Calculated properties

| Crystal | System | Method | Remark | Thermochemical threshold at 0 K [eV] |
|---|---|---|---|---|
| ion-pair production in the gas phase (e + SnHF → SnH⁺ + F⁻ + e) | - | r2SCAN-D4//ωB97X-D3(BJ) | not checked against measurements | 9.13 |
| reaction InClI2(g) + e⁻ → InI2⁻(g) + Cl(g) | - | ωB97M-V//ωB97X-D3(BJ) | not checked against measurements | 0.35 |
| ion-pair production in the gas phase (e + SiCl(NH2) → Si(NH2)⁺ + Cl⁻ + e) | - | CCSD(T)//ωB97X-D3(BJ) | not checked against measurements | 7.77 |
| gas-phase ion-pair formation e⁻ + SiEt(OMe) → Si(OMe)⁺ + C2H5⁻ + e⁻ | - | B2GP-PLYP-D3(BJ)//ωB97X-D3(BJ) | not checked against measurements | 9.36 |
| gas-phase ion-pair formation e⁻ + 1,4-C6H4(NH2)2 → C6H6N⁺ (SMILES Nc1cc[c]cc1) + NH2⁻ + e⁻ | parent molecule: 1,4-diaminobenzene | PBE0-D3(BJ)//ωB97X-D3(BJ) | not checked against measurements | 11.33 |
| reaction YCl2I(g) + e⁻ → YCl2(g) + I⁻(g) | - | r2SCAN-D4//ωB97X-D3(BJ) | not checked against measurements | 0.87 |
| gas-phase ion-pair formation e⁻ + SnMeF2 → SnMeF⁺ + F⁻ + e⁻ | - | ωB97M-V//ωB97X-D3(BJ) | not checked against measurements | 8.90 |
| gas-phase ion-pair formation e⁻ + Bi(NMe2)2 → Bi(NMe2)⁺ + NMe2⁻ + e⁻ | - | r2SCAN-D4//ωB97X-D3(BJ) | not checked against measurements | 7.71 |
| ion-pair production in the gas phase (e + SiH(NSi2H6) → Si(NSi2H6)⁺ + H⁻ + e) | - | r2SCAN-D4//ωB97X-D3(BJ) | not checked against measurements | 8.87 |
| gas-phase dissociative ionization e⁻ + Fe(CO)3(NCMe) → Fe(CO)2(NCMe) + CO⁺ + 2 e⁻ | NCMe: acetonitrile | PBE0-D3(BJ)//ωB97X-D3(BJ) | not checked against measurements; a ground state's spin is unsure | 15.45 |
| the gas-phase dissociative electron attachment e⁻ + Ir(EtCp)(C2H4)2 → Ir(C2H4)2⁻ + EtCp | - | PBE0-D3(BJ)//ωB97X-D3(BJ) | not checked against measurements | 2.99 |
| the gas-phase dissociative electron attachment e⁻ + AuMe(PH3) → Au(PH3) + CH3⁻ | - | CCSD(T)//ωB97X-D3(BJ) | not checked against measurements | 3.16 |
| the gas-phase dissociative electron attachment e⁻ + Zn(SiH3) → Zn + SiH3⁻ | - | PBE0-D3(BJ)//ωB97X-D3(BJ) | not checked against measurements | -0.64 |
| gas-phase dissociative ionization e⁻ + SH(NEt2) → SH⁺ + NEt2 + 2 e⁻ | - | CCSD(T)//ωB97X-D3(BJ) | not checked against measurements | 12.85 |
| ion-pair production in the gas phase (e + ReBr2 → ReBr⁺ + Br⁻ + e) | - | PBE0-D3(BJ)//ωB97X-D3(BJ) | not checked against measurements | 8.45 |
| gas-phase dissociative ionization e⁻ + ZnCl(OMe) → Zn(OMe)⁺ + Cl + 2 e⁻ | - | CCSD(T)//ωB97X-D3(BJ) | not checked against measurements | 12.87 |
| the gas-phase dissociative electron attachment e⁻ + HfF4(py) → HfF4⁻ + pyridine | py: pyridine | B2GP-PLYP-D3(BJ)//ωB97X-D3(BJ) | not checked against measurements | 0.80 |
| reaction WHF(g) + e⁻ → WH(g) + F⁻(g) | - | r2SCAN-D4//ωB97X-D3(BJ) | not checked against measurements | 2.39 |
| the gas-phase dissociative electron attachment e⁻ + Mo(NtBu)2(NH2)2 → Mo(NtBu)2(NH2)⁻ + NH2 | - | r2SCAN-D4//ωB97X-D3(BJ) | not checked against measurements | 2.59 |
| dissociative ionization of gaseous TiCl3(NSi2H6) to TiCl3⁺ + NSi2H6 + 2e⁻ by electron impact | - | r2SCAN-D4//ωB97X-D3(BJ) | not checked against measurements | 12.49 |
| dissociative electron ionisation of an isolated MoO2Br2 molecule into MoOBr2⁺, atomic oxygen and 2 outgoing electrons | - | PBE0-D3(BJ)//ωB97X-D3(BJ) | not checked against measurements | 14.79 |
| gas-phase ion-pair formation e⁻ + CH3C≡CH → C2H⁻ + CH3⁺ + e⁻ | parent molecule: propyne | PBE0-D3(BJ)//ωB97X-D3(BJ) | not checked against measurements | 12.55 |
| gas-phase dissociative ionization e⁻ + InMe(NMe2)2 → In(NMe2)2⁺ + CH3 + 2 e⁻ | - | ωB97M-V//ωB97X-D3(BJ) | not checked against measurements; a ground state's spin is unsure | 9.10 |
| ion-pair production in the gas phase (e + WH2Cl2 → WHCl2⁺ + H⁻ + e) | - | ωB97M-V//ωB97X-D3(BJ) | not checked against measurements | 10.33 |